DFT results

VNbO4 (space group Cmmm) (-2.4% uniaxial strain along [100]) was studied in DFT (PBEsol), where its calculated bandgap energy equals 0.00 eV.
Within r2SCAN meta-GGA, Ba2GaTaO6 (space group P4/mmm) (+1.2% biaxial strain in the (100) plane) is found to have an E_strain of 3.499 meV atom⁻¹ and a mean in-plane stress (negative in compression) of 3.431 GPa.